DFT (r2SCAN) gives Li3Ti3Mo4Si4N16 (P3m1) an enthalpy of formation of -1.2 eV/atom.
r²SCAN+rVV10 predicts that triclinic Mo₁₄V₁₄O₇₆Te (P1) has an enthalpy of formation of -2.2 eV/atom.
r²SCAN+rVV10 predicts that HgAl2S4 (Fd-3m) has an enthalpy of formation of -1.0 eV/atom.
DFT (r2SCAN) gives trigonal Ti₆O₂N (P3̄1m) an enthalpy of formation of -1.8 eV/atom.
hybrid DFT (HSE06) gives ZrCuSiAs-type ZnLaAsO an enthalpy of formation of -2.0 eV/atom.
DFT (r2SCAN) gives orthorhombic IrHoSb (Pnma) an enthalpy of formation of -1.0 eV/atom.
r²SCAN+D4 gives GeSb4Se4 (P-3m1) an enthalpy of formation of -0.2 eV/atom.
DFT (PBEsol) predicts that monoclinic Al₄Rh₂LaCa (P2₁/m) has an enthalpy of formation of -0.7 eV/atom.
DFT (r2SCAN) predicts that triclinic TcZr₃Y₁₁NaO₂₄ (P1) has an enthalpy of formation of -3.6 eV/atom.
DFT (PBEsol) predicts that ilmenite sodium niobate has an enthalpy of formation of -2.6 eV/atom. Experimentally, NaNbO3 (Pbcm) has a formation enthalpy of -1315.9 kJ/mol (298 K).
r²SCAN+rVV10 gives orthorhombic InKGe₄Se₆S₄ (C222₁) an enthalpy of formation of -0.5 eV/atom.
DFT (r2SCAN) predicts that cubic CuRb (Fm3̄m) (spin-paired calculation) has an enthalpy of formation of 0.6 eV/atom.
r²SCAN+D4 predicts that hexagonal titanium dichloride (P6₃/mmc) has an enthalpy of formation of -1.9 eV/atom. As measured, TiCl2 (P-3m1) has a formation enthalpy of -121.3 kcal/mol.
DFT (r2SCAN) predicts that BaCa2N2 (P-3m1) has an enthalpy of formation of -0.8 eV/atom.
hybrid DFT (HSE06) predicts that scheelite-type holmium orthovanadate has an enthalpy of formation of -3.1 eV/atom.
DFT (r2SCAN) predicts that tetragonal Al₂KPSe₂ (P4̄m2) has an enthalpy of formation of -1.1 eV/atom.
r²SCAN+rVV10 gives rhombohedral Zn₃CdO₄ (R3m) an enthalpy of formation of -1.5 eV/atom.
DFT (r2SCAN) predicts that hexagonal Ga₂Zn₂O₅ (P6₃/mmc) has an enthalpy of formation of -1.8 eV/atom.
DFT (r2SCAN) predicts that tetragonal WTa₂Si (P4₂/nbc) has an enthalpy of formation of -0.4 eV/atom.
r²SCAN+rVV10 gives orthorhombic SnRu₂Sc₄Ba (Cmcm) an enthalpy of formation of -0.6 eV/atom.
DFT (r2SCAN) gives monoclinic ZrY₅Ge₃Se₃ (Cm) an enthalpy of formation of -1.6 eV/atom.
DFT (r2SCAN) predicts that α-Bi₂Pd has an enthalpy of formation of -0.2 eV/atom.
DFT (r2SCAN) gives monoclinic ZrTe₂O₈ (C2/m) an enthalpy of formation of -1.6 eV/atom.
DFT (r2SCAN) predicts that trigonal Nb₇Ta₉C₁₂N₆ (P3̄1m) has an enthalpy of formation of -0.8 eV/atom.
DFT (r2SCAN) predicts that tetragonal Al₈Cu₄Th (I4/mmm) has an enthalpy of formation of -0.3 eV/atom.
DFT (r2SCAN) gives cubic Rh₃HfB (Pm3̄m) an enthalpy of formation of -0.8 eV/atom.
DFT (r2SCAN) gives orthorhombic Ti₅CaO₁₁ (Pnma) an enthalpy of formation of -3.4 eV/atom.
DFT (PBEsol) predicts that ScCuSb (P63mc) has an enthalpy of formation of -0.6 eV/atom.
DFT (r2SCAN) gives NaTi4Ta14Re16Bi4 (P4/mmm) an enthalpy of formation of -0.4 eV/atom.
vdW-DF3-opt2 predicts that Tl5GeS4 (C2/m) has an enthalpy of formation of -0.3 eV/atom.
DFT (r2SCAN) gives Sc2Mo3O12 (C2/c) an enthalpy of formation of -2.6 eV/atom.
hybrid DFT (HSE06) gives triclinic RhIn₁₅La₁₅TlO₄₈ (P1) an enthalpy of formation of -2.5 eV/atom.